| compound | case | functional | remark | result |
|---|---|---|---|---|
| thermal AB-cycle ALD of WSi2 (A = WCl5, B = SiH2Cl2) on Si-terminated tetragonal WSi2(112) | doses: 10 Pa for 2 s then 100 Pa for 10 s, with 5 s purges | a mean-field microkinetic model on r2SCAN+rVV10//rev-vdW-DF2 (worse than guessing on published processes) | this model missed its lab check; some by-products' volatility is assumed; saturation is unsure, as dense layers rebuild the surface; no growth of WSi2; that may be false, as this functional puts deposition too far uphill | net Si growth per cycle at 300 °C 0.00 atoms/nm²; net W growth per cycle at 300 °C 0.00 atoms/nm²; net Si growth per cycle at 400 °C -0.11 atoms/nm²; net W growth per cycle at 400 °C -0.055 atoms/nm² |
| thermal ALD of TiSi2 on Si-terminated C54 TiSi2(111) using Ti(CH3)Cl3 followed by SiH2I2 | doses: 10 Pa for 2 s then 100 Pa for 10 s, with 5 s purges | a mean-field microkinetic model on RPBE//rev-vdW-DF2 (worse than guessing on published processes) | this model missed its lab check; the model has no sink for the precursor's carbon, so any that stays limits growth; saturation is unsure, as dense layers rebuild the surface; no growth of TiSi2; that may be false, as this functional puts deposition too far uphill; not yet steady | net Si growth per cycle at 300 °C 0.0058 atoms/nm²; net Ti growth per cycle at 300 °C 0.00 atoms/nm²; net Si growth per cycle at 400 °C 0.011 atoms/nm²; net Ti growth per cycle at 400 °C 0.00 atoms/nm² |